Calculated properties

r2SCAN+rVV10 gives the 237Np Mössbauer spectrum of Na3Cd2NpSe6 [C2/m] an isomer shift against NpAl2 (Np) of -13 mm/s.
r2SCAN predicts that 237Np Mössbauer spectroscopy of NpCs3Br6 [P21/c] has an isomer shift against NpAl2 (Np) of 29 mm/s.
r2SCAN+rVV10 predicts that 237Np Mössbauer spectroscopy of Np2LiCsTe4 [Cmcm] has an isomer shift against NpAl2 (Np) of 26 mm/s.
r2SCAN+rVV10 predicts that the 237Np Mössbauer spectrum of Na2Sc2NpSe6 [C2/m] has an isomer shift against NpAl2 (Np) of -2 mm/s.
r2SCAN+rVV10 gives 237Np Mössbauer spectroscopy of V2NpRb3Se6 [C2/m] an isomer shift against NpAl2 (Np) of 2 mm/s.
r2SCAN predicts that 237Np Mössbauer spectroscopy of Np2Cs2O7 [C2/m] has an isomer shift against NpAl2 (Np) of -52 mm/s.
r2SCAN gives 237Np Mössbauer spectroscopy of NpGdBa2O6 [Fm-3m] an isomer shift against NpAl2 (Np) of -41 mm/s.
r2SCAN gives the 237Np Mössbauer spectrum of TlBe2NpCl8 [R-3] an isomer shift against NpAl2 (Np) of 31 mm/s.
r2SCAN predicts that 237Np Mössbauer spectroscopy of NpNaKCl6 [P-31c] has an isomer shift against NpAl2 (Np) of -5 mm/s.
r2SCAN+rVV10 gives 237Np Mössbauer spectroscopy of NpBr6Cl [C2/m] an isomer shift against NpAl2 (Np) of -17 mm/s.
r2SCAN gives 237Np Mössbauer spectroscopy of NpSc6O12 [R-3] an isomer shift against NpAl2 (Np) of -64 mm/s.
r2SCAN gives the 237Np Mössbauer spectrum of Na2CaNpF8 [I-4m2] an isomer shift against NpAl2 (Np) of -5 mm/s.